CrCo$_2$Ru (space group #123) by r²SCAN -> ρ × λ (worst axis) 11.3 ×10⁻¹⁶ Ω m², charge-current spin polarization P$_j$ -30 %
SrZnOS (space group #62) by r²SCAN -> calculated direct gap E$_g$^dir 3.09 eV
Bi$_2$MgS$_4$ (space group #12) by r²SCAN -> Bi 6s orbital occupancy per atom 1.9, occupied Bi 6s band center relative to the valence band maximum -10.02 eV, Bi 6p orbital occupancy per atom 2.2, S 3p orbital occupancy per atom 4.9, occupied S 3p band center relative to the valence band maximum -2.23 eV
Y$_4$Ag$_2$In$_5$ (space group #10) by r²SCAN -> width of the photon-energy range with hyperbolic dispersion 0.00 eV, average imaginary part of the interband relative permittivity (800–2500 nm) 34